Simulation summary

crystal & case & theory & remark & result \\
\hline
γ-InSe (R3m) with N on 6.25% of the Se sites (1.1×10²¹ cm⁻³) & bulk layered crystal, periodic array of neutral dopants, site beside 3 In (in its layer's upper half, along z), at the undoped r2SCAN+rVV10 lattice, site symmetry 3m, no spin-orbit coupling & LAK on r²SCAN+rVV10 geometries & not checked against measurements; another form is close in energy, and other methods may prefer it; its carriers are neither clearly free nor bound; the valence band edge is ill-defined & calculated ⟨E⟩ − E$_v$ of the minority-spin impurity band in the bandgap 0.28 eV; calculated onset of the impurity band in the gap (minority spin, VBM set to zero) 0.01 eV; calculated top of the spin-down (minority) in-gap impurity band, referenced to the valence band top 0.38 eV; filling fraction of the minority-spin dopant-induced band in the bandgap 0.0 %; N-projected weight of the in-gap impurity band (minority spin) 43 %; percentage of the dopant-induced minority-spin band in the gap residing on the atoms next to nitrogen 10 % \\
InGaZnO4 (R3m) with Pb on 6.25% of the In sites (7.7×10²⁰ cm⁻³) & crystal with Ga and Zn in separate layers, periodic array of neutral dopants, at the undoped r2SCAN lattice, no spin-orbit coupling & TASK on r²SCAN geometries & not checked against measurements & calculated ⟨E⟩ − E$_v$ of the minority-spin impurity band in the bandgap 2.17 eV; calculated onset of the impurity band in the gap (minority spin, VBM set to zero) 1.96 eV; calculated top of the spin-down (minority) in-gap impurity band, referenced to the valence band top 2.21 eV; filling fraction of the minority-spin dopant-induced band in the bandgap 0.0 %; Pb-projected weight of the in-gap impurity band (minority spin) 36 %; percentage of the dopant-induced minority-spin band in the gap residing on the atoms next to lead 49 % \\
substitutionally Ge-doped InAlP$_2$ (P-4m2, 3.12% of P sites, 6.8×10²⁰ cm⁻³) & neutral dopants arranged periodically in an ordered alloy, fixed undoped r2SCAN cell, without spin-orbit interaction & TASK on r²SCAN geometries & not checked against measurements; the valence band edge is ill-defined & calculated ⟨E⟩ − E$_v$ of the minority-spin impurity band in the bandgap 0.57 eV; calculated onset of the impurity band in the gap (minority spin, VBM set to zero) 0.48 eV; calculated top of the spin-down (minority) in-gap impurity band, referenced to the valence band top 0.73 eV; filling fraction of the minority-spin dopant-induced band in the bandgap 0.0 %; Ge-projected weight of the in-gap impurity band (minority spin) 28 %; percentage of the dopant-induced minority-spin band in the gap residing on the atoms next to germanium 25 % \\
Mg-substituted SiGe (F-43m, 1.56% Mg occupancy on the Si site, 3.7×10²⁰ cm⁻³) & neutral dopants arranged periodically in an ordered alloy, fixed undoped r2SCAN cell, without spin-orbit interaction & DFT (r2SCAN) & not checked against measurements; its carriers are neither clearly free nor bound; the valence band edge is ill-defined & calculated ⟨E⟩ − E$_v$ of the minority-spin impurity band in the bandgap 0.08 eV; calculated onset of the impurity band in the gap (minority spin, VBM set to zero) 0.00 eV; calculated top of the spin-down (minority) in-gap impurity band, referenced to the valence band top 0.22 eV; filling fraction of the minority-spin dopant-induced band in the bandgap 26 %; Mg-projected weight of the in-gap impurity band (minority spin) 3 %; percentage of the dopant-induced minority-spin band in the gap residing on the atoms next to magnesium 29 % \\